r²SCAN predicts that O at a vacancy of Cu near Cu on Al's site in orthorhombic Cu$_{3}$Al (space group Pmmn) (a < b setting) has a relaxation volume (192-site supercell) of 1.5 Å³, a distance from the defect atom to the nearest Al atom of 1.81 Å and a Bader charge of the O defect atom of -1.58 e.

HSE gives the P-C pair ($\mathrm{P_{Si}}$–$\mathrm{C_{Si}}$) in 4H-silicon carbide (energetically preferred configuration in each charge state) (remark: not checked against measurements) a relaxation volume (charge -1, Fermi level at the valence band top) of -7.0 Å³, a relaxation volume (charge -1, Fermi level at the conduction band bottom) of -7.4 Å³, a slope of the formation energy with tensile biaxial strain in the (001) plane (charge -1, Fermi level at the valence band top) of 139 meV/%, a slope of the formation energy with tensile strain under uniaxial stress along [100] (charge -1, Fermi level at the valence band top, minimum over orientations) of -19 meV/% and a slope of the formation energy with tensile strain under uniaxial stress along [100] (charge -1, Fermi level at the valence band top, maximum over orientations) of 175 meV/%.

r²SCAN gives the Sr-N pair ($\mathrm{Sr_{Hf}}$–$\mathrm{N_{O}}$) in monoclinic hafnia (space group P2$_{1}$/c) (energetically preferred configuration in each charge state) (remark: not checked against measurements) a relaxation volume (charge +3, Fermi level at the valence band top) of 13.4 Å³, a relaxation volume (charge +3, Fermi level at the conduction band bottom) of 16.0 Å³, a slope of the formation energy with tensile biaxial strain in the (001) plane (charge +3, Fermi level at the valence band top) of -245 meV/% and a slope of the formation energy with tensile strain under uniaxial stress along [100] (charge +3, Fermi level at the valence band top) of -38 meV/%.

HSE predicts that the Ge-C pair ($\mathrm{Ge_{Al}}$–$\mathrm{C_{O}}$) in α-aluminum oxide (space group R$\bar{3}$c) (energetically preferred configuration in each charge state) (remark: not checked against measurements) has a relaxation volume (charge -1, Fermi level at the valence band top) of 9.1 Å³, a relaxation volume (charge -1, Fermi level at the conduction band bottom) of 0.8 Å³, a slope of the formation energy with tensile biaxial strain in the (001) plane (charge -1, Fermi level at the valence band top) of -335 meV/%, a slope of the formation energy with tensile strain under uniaxial stress along [100] (charge -1, Fermi level at the valence band top, minimum over orientations) of -139 meV/% and a slope of the formation energy with tensile strain under uniaxial stress along [100] (charge -1, Fermi level at the valence band top, maximum over orientations) of -101 meV/%.